{"formula": "MoSi2-type Ti2Pd", "sg": "#139", "case": "yttrium replacing titanium, substituted fraction x = 1/18", "xc": "DFT-HSE06", "electronic density of states near the Fermi level (within about 0.4 eV) [states/eV per atom]": 0.532}
{"formula": "A15 V3Ir", "sg": "#223", "xc": "BLYP", "electronic density of states near the Fermi level (within about 0.4 eV) [states/eV per atom]": 0.847}
{"formula": "Ta3Nb3As2P4", "sg": "#44", "case": "neutral phosphorus vacancy (site 1 of 4), supercell size: 48 atoms", "xc": "HSEsol", "electronic density of states near the Fermi level (within about 0.4 eV) [states/eV per atom]": 0.196}
{"formula": "NiCuAl2", "sg": "#225", "case": "zinc replacing copper, substituted fraction x = 1/8", "xc": "DFT-HSE06", "electronic density of states near the Fermi level (within about 0.4 eV) [states/eV per atom]": 0.176}
{"formula": "TiAu8", "sg": "I4/mmm", "case": "Pd substituting for Au (next to 11 Au and 1 Ti), 1 in 24", "xc": "DFT-HSE06", "electronic density of states near the Fermi level (within about 0.4 eV) [states/eV per atom]": 0.509}
{"formula": "alpha-Ta2C", "sg": "P-3m1", "case": "Ir substituting for Ta, 1 in 18", "xc": "DFT-r2SCAN", "electronic density of states near the Fermi level (within about 0.4 eV) [states/eV per atom]": 0.299}
{"formula": "Hf6Zr2N", "sg": "#225", "case": "neutral zirconium vacancy, supercell size: 36 atoms", "xc": "DFT-r2SCAN", "electronic density of states near the Fermi level (within about 0.4 eV) [states/eV per atom]": 0.979}
{"formula": "Ni6PtGe4", "sg": "#156", "xc": "DFT-PBEsol", "electronic density of states near the Fermi level (within about 0.4 eV) [states/eV per atom]": 0.588}
{"formula": "PdAl", "sg": "P213", "xc": "r2SCAN-L", "electronic density of states near the Fermi level (within about 0.4 eV) [states/eV per atom]": 0.277}
{"formula": "CrGeO4", "sg": "#109", "xc": "DFT-PBEsol", "electronic density of states near the Fermi level (within about 0.4 eV) [states/eV per atom]": 0.212, "degree of spin polarisation around EF [%]": 99.66, "G_VRH [GPa]": 129.4, "E_Hill [GPa]": 330.7, "elastic constant C11 [GPa]": 500.6, "elastic constant C12 [GPa]": 33.21}
{"formula": "Ti3Ta2Ru4Co", "sg": "P4mm", "xc": "HSE12s", "electronic density of states near the Fermi level (within about 0.4 eV) [states/eV per atom]": 0.586}
{"formula": "Ti4Ta4W3", "sg": "C2/m", "xc": "DFT-PBEsol", "electronic density of states near the Fermi level (within about 0.4 eV) [states/eV per atom]": 1.137, "G_VRH [GPa]": 68.66, "E_Hill [GPa]": 184.2, "Poisson's ratio from the Hill-averaged bulk and shear moduli": 0.342, "polycrystalline longitudinal sound velocity [km/s]": 4.621, "aggregate shear-wave velocity VS [km/s]": 2.266}
{"formula": "AlB2", "sg": "#191", "case": "copper replacing aluminum, substituted fraction x = 1/18", "xc": "DFT-r2SCAN", "electronic density of states near the Fermi level (within about 0.4 eV) [states/eV per atom]": 0.099}
{"formula": "Sr4Ni4SbAs3N2", "sg": "#1", "xc": "r2SCAN+rVV10", "electronic density of states near the Fermi level (within about 0.4 eV) [states/eV per atom]": 0.578}
{"formula": "Ti3Ir2NiAl3", "sg": "#189", "case": "neutral aluminum-on-titanium antisite, supercell size: 27 atoms", "xc": "DFT (LDA)", "remark": "doubtful: the average over energy may be far from the value at the Fermi level itself, and can even change the other way", "electronic density of states near the Fermi level (within about 0.4 eV) [states/eV per atom]": 0.498}
{"formula": "LaY2Li2Ag", "sg": "I4mm", "xc": "BEEF-vdW", "electronic density of states near the Fermi level (within about 0.4 eV) [states/eV per atom]": 1.200, "mixing energy relative to LaY2Ag3 and LaY2Li3 in the P4/mmm structure [meV atom⁻¹]": -8.000}
{"formula": "HfZrN2", "sg": "#59", "case": "neutral zirconium vacancy, supercell size: 32 atoms", "xc": "DFT-HSE06", "electronic density of states near the Fermi level (within about 0.4 eV) [states/eV per atom]": 0.216}
{"formula": "La2Au3CuAl4", "sg": "#115", "xc": "DFT-HSE06", "electronic density of states near the Fermi level (within about 0.4 eV) [states/eV per atom]": 0.427}
{"formula": "Ga4N3As", "sg": "#31", "case": "neutral nitrogen vacancy (site 2 of 3), supercell size: 32 atoms", "xc": "DFT (LDA)", "electronic density of states near the Fermi level (within about 0.4 eV) [states/eV per atom]": 0.141}
{"formula": "Ti3Ru2", "sg": "P4/mmm", "case": "neutral Ti-on-Ru antisite (site 2 of 2), 40-atom cell", "xc": "HSEsol", "electronic density of states near the Fermi level (within about 0.4 eV) [states/eV per atom]": 0.465}
{"formula": "MgPt2Zn2Ga2", "sg": "#166", "xc": "optB88-vdW", "electronic density of states near the Fermi level (within about 0.4 eV) [states/eV per atom]": 0.263}
{"formula": "Ta6C3N", "sg": "R3", "case": "B substituting for C (site 3 of 3), 1 in 12", "xc": "rev-vdW-DF2", "electronic density of states near the Fermi level (within about 0.4 eV) [states/eV per atom]": 0.396}
{"formula": "La2TiIr4Ge3", "sg": "#115", "case": "neutral hydrogen at an interstitial site, supercell size: 30 atoms", "xc": "r2SCAN+D3(BJ)", "electronic density of states near the Fermi level (within about 0.4 eV) [states/eV per atom]": 0.619}
{"formula": "Ba2IrO4", "sg": "I4/mmm", "case": "In substituting for Ir, 1 in 5", "xc": "DFT-r2SCAN", "electronic density of states near the Fermi level (within about 0.4 eV) [states/eV per atom]": 0.418}